Task: estimate the r2SCAN+rVV10 result for the (211) face of cubic Ni3Bi2S2 [I2_13] (non-spin-polarized).
Answer: surface energy 0.93 J/m²

Q: What does DFT-r2SCAN give for the (11-21) surface of SrPd5 [P6/mmm]?
A: The work function is 4.21 eV.

Task: estimate the DFT-r2SCAN result for the (114) face of orthorhombic Nb3Be3Ga2 [Cmcm].
Answer: work function 4.57 eV

Task: estimate the DFT-HSE06 result for tetragonal Ba3In2O5ClF [I4mm].
Answer: theoretical least direct gap 4.00 eV and theoretical band gap with spin-orbit coupling 2.82 eV

Q: What does RPBE give for the (0001) surface of Y2Zn17 [R-3m] (remark: relaxed again to a volume 8% larger than its try's)?
A: The adsorption energy of OH by RPBE is -0.95 eV, the adsorption energy of Cl by RPBE is -1.57 eV and the adsorption energy of Cl less that of OH by RPBE is -0.62 eV.

Task: estimate the DFT-HSE06 result for cubic Zn26BeO27 [F-43m].
Answer: density 5.63 g/cm³ and energy above competing phases 25 meV/atom

Q: What does DFT-r2SCAN give for Ba3Zn2Al [C2/c]?
A: The density is 4.45 g/cm³, the energy above competing phases is 14 meV/atom, the cohesive energy is 2.31 eV/atom and the states at Fermi level is 0.69 per eV per atom.

Task: estimate the RPBE result for the (10-11) face of rhombohedral Pd3AuBi6Sb2 [R-3].
Answer: adsorption energy of H by RPBE 0.44 eV, adsorption energy of O by RPBE 0.98 eV and adsorption energy of H less that of O by RPBE -0.54 eV

Task: estimate the r2SCAN+rVV10 result for the (011) face of monoclinic Ba2TiO4.
Answer: surface energy 0.85 J/m²

Q: What does r2SCAN+rVV10, without spin-orbit coupling, averaged at 300 K, over all directions give for tetragonal MgZnSe2 [P-4m2]?
A: The mean hole mass is 0.94 mₑ.

Task: estimate the r2SCAN+rVV10 result for the (100) surface of Tm2S3 [Pnma].
Answer: surface energy 0.87 J/m²

Task: estimate the DFT-r2SCAN result for GaAl8 [I4/mmm].
Answer: shear modulus 37 GPa and Young's modulus 97 GPa

Task: estimate the DFT-r2SCAN result for monoclinic Ba2Zn(PO4)2 [C2/m].
Answer: shear modulus 23 GPa and Young's modulus 62 GPa

Q: What does DFT-r2SCAN give for the (10-11) face of rhombohedral Hf2Te3 [R-3]?
A: The surface energy is 0.58 J/m².

Task: estimate the the study of a defect in HSE06 (on r2SCAN+rVV10's structures) result for an interstitial hydrogen atom in orthorhombic Cs2Ag2ZrTe4 [C222].
Answer: defect's acceptor level by HSE06, above the valence-band top 0.94 eV, defect's deepest level by HSE06, from the nearer band edge 0.94 eV and interstitial hydrogen's donor level below the conduction-band bottom, by HSE06 1.03 eV

Task: estimate the DFT-HSE06 result for Lu2Mo4O15 [P21/c].
Answer: theoretical band gap 4.93 eV